Simulation summary

compound; symmetry; system; functional; remark; result
(0 0 1) NiSm3Si2 surface; Pnma; spin polarization neglected; DFT-PBEsol; -; surface energy 1.2 J/m2
Sr2FeTaO6; P21/c; -; r²SCAN with the gap of HSE06, with independent particles; -; "film's extinction coefficient k at 248 nm 0.48; film's refractive index n at 248 nm 2.74"
AlCuP2Se6; R3; -; DFT-HSE06; -; calculated band gap 1.9 eV
ZnK2Si2O6; C222_1; -; DFT-r2SCAN; without LO-TO splitting; highest zone-center phonon 1040 cm-1
PbCu2CdSeS3; Cm; -; DFT-r2SCAN; -; "free path beyond which half of the heat is carried at 300 K by the Boltzmann equation in r2SCAN 88.9 nm; share of the heat-carrying phonons' scattering that is by four-phonon collisions at 300 K by the Boltzmann equation in r2SCAN 16.5 %"
InKS2; P6_3/mmc; -; r²SCAN+rVV10; -; "density 3.83 g/cm³; energy above competing phases 14 meV/atom; cohesive energy 3.57 eV/atom"
Be2SeS; P-4m2; -; DFT-HSE06; -; calculated band gap 3.4 eV
SnBi4Te7; P-3m1; temperature: 600, bands: hse06, doping: 20; Boltzmann transport with scattering in proportion to the density of states (r²SCAN's bands fitted to HSE06's, with spin-orbit coupling); -; "Seebeck coefficient with 10²⁰ electrons per cm³ at 600 K, with scattering in proportion to the density of states -102 μV/K; Seebeck coefficient with 10²⁰ holes per cm³ at 600 K, with scattering in proportion to the density of states 56 μV/K"
BaLaPd2As2; P-3m1; -; anisotropic Eliashberg theory in r²SCAN; -; superconducting temperature by anisotropic Eliashberg theory in r2SCAN, with any correction for spin-orbit coupling 0.0 K
Cr3Rh7; Amm2; (151) surface; DFT-r2SCAN; -; surface energy 2.3 J/m2
SnGa4Sb2Te; I-42m; -; r²SCAN+rVV10; -; "shear modulus 30 GPa; Young's modulus 76 GPa"
Pt7Ca3Si4; C2/m; compare: mixture; RPBE; -; "volume in RPBE 17.71 Å³ per atom; formation energy in RPBE -0.900 eV per atom"
GeNb3S6; P6_3/mcm; -; DFT-r2SCAN; -; "shear modulus 50 GPa; Young's modulus 121 GPa"
BaRh6B4; P6/mmm; -; first-order quasi-harmonic phonons in HSE06 (with r²SCAN's k-mesh correction); -; "volume at 300 K with vibrations by HSE06 14.31 Å³ per atom; share of the positive part of the expansion at 300 K that modes with a negative Grüneisen parameter cancel, by HSE06 0.00 %"
KTmO2; R-3m; -; DFT-HSE06; -; lattice thermal conductivity in its best direction at 300 K by the Boltzmann equation in HSE06 12.87 W/(m K)
(2 0 -1) Sn5Co2La4 surface; C2/m; -; DFT-r2SCAN; -; work function 2.6 eV